Computed values

r2SCAN+rVV10 predicts that CsK2Tl3I6 (C2/m) has a mean Bader charge (Cs) of 0.79 e, a mean Bader charge (K) of 0.83 e, a mean Bader charge (Tl) of 0.60 e and a mean Bader charge (I) of -0.71 e. r²SCAN predicts that L10 FePd (P4/mmm) has a mean Bader charge (Fe) of 0.57 e and a mean Bader charge (Pd) of -0.57 e. r²SCAN predicts that Au2 Mn1 Sn1 (P4/mmm) has a mean Bader charge (Au) of -0.76 e, a mean Bader charge (Mn) of 1.01 e and a mean Bader charge (Sn) of 0.50 e. r2SCAN+U gives Co2 O8 P2 Ra1 (R-3) a mean Bader charge (Ra) of 1.74 e, a mean Bader charge (Co) of 1.46 e, a mean Bader charge (P) of 3.85 e and a mean Bader charge (O) of -1.54 e. r²SCAN gives H1 K1 O3 Te1 (P-1) a mean Bader charge (K) of 0.88 e, a mean Bader charge (H) of 0.63 e, a mean Bader charge (Te) of 2.31 e and a mean Bader charge (O) of -1.27 e. r2SCAN+rVV10 gives Al2 Ba1 Te4 (P4/nbm) a mean Bader charge (Ba) of 1.45 e, a mean Bader charge (Al) of 2.00 e and a mean Bader charge (Te) of -1.36 e. r2SCAN+rVV10 predicts that Bi3 Ir1 (Im-3) has a mean Bader charge (Ir) of -0.79 e and a mean Bader charge (Bi) of 0.26 e. r²SCAN predicts that B1 Mn1 Ta1 (Pmma) has a mean Bader charge (Ta) of 1.33 e, a mean Bader charge (Mn) of -0.11 e and a mean Bader charge (B) of -1.22 e. r2SCAN+U predicts that Ag2 Cr1 F8 H2 (C2/m) has a mean Bader charge (Ag) of 1.04 e, a mean Bader charge (Cr) of 2.15 e, a mean Bader charge (H) of 0.76 e and a mean Bader charge (F) of -0.72 e. r2SCAN+U gives Cr1 N1 O5 Ta2 (Pmn2₁) a mean Bader charge (Cr) of 1.90 e, a mean Bader charge (Ta) of 2.96 e, a mean Bader charge (O) of -1.27 e and a mean Bader charge (N) of -1.47 e. r²SCAN predicts that Pd7 Te2 Y1 (I4/mmm) has a mean Bader charge (Y) of 1.76 e, a mean Bader charge (Pd) of -0.32 e and a mean Bader charge (Te) of 0.25 e. r2SCAN+rVV10 gives C3H4F3NO (P21/c) a mean Bader charge (C) of 1.26 e, a mean Bader charge (H) of 0.21 e, a mean Bader charge (O) of -1.25 e, a mean Bader charge (N) of -1.33 e and a mean Bader charge (F) of -0.68 e. r²SCAN gives Mg6Rh5Zn (Immm) a mean Bader charge (Mg) of 1.58 e, a mean Bader charge (Rh) of -1.77 e and a mean Bader charge (Zn) of -0.61 e. r²SCAN predicts that Co6 Fe1 Ge1 (P-6m2) has a mean Bader charge (Fe) of 0.29 e, a mean Bader charge (Co) of -0.03 e and a mean Bader charge (Ge) of -0.12 e. r²SCAN gives Ca1 Co2 La8 (C2/m) a mean Bader charge (Ca) of 0.94 e, a mean Bader charge (La) of 0.31 e and a mean Bader charge (Co) of -1.73 e. r²SCAN gives BaPd2Sn5 (Immm) a mean Bader charge (Ba) of 1.30 e, a mean Bader charge (Pd) of -0.81 e and a mean Bader charge (Sn) of 0.06 e.